DFT results

harmonic transition-state theory on RPBE//rev-vdW-DF2 run on surface reaction [Mo(CH3C(CH2)(CH3)N)((CH3)3CN)]_ad → [Mo((CH3)3CN)]_ad + [CH3C(CH2)(CH3)N]_ad on the (321) facet of Mo finished: log₁₀ of the forward rate constant kf (s⁻¹) at 200 °C = -4.2, log₁₀ of the forward rate constant kf (s⁻¹) at 300 °C = -1.2, log₁₀ of the forward rate constant kf (s⁻¹) at 400 °C = 0.9, common logarithm of the rate constant of the back reaction in s⁻¹ per site, at 300 °C and unit coverages = 1.1